DFT results

## diffusion of O along the fcc Rh Σ5 (210)[001] symmetric tilt GB
DFT (PBEsol) results
remark: the same calculation in r2SCAN missed its lab check
substitutional oxygen energy relative to the most stable oxygen state there: 0.42 eV
energy of the O interstitial relative to the lowest-energy O configuration there: 0.00 eV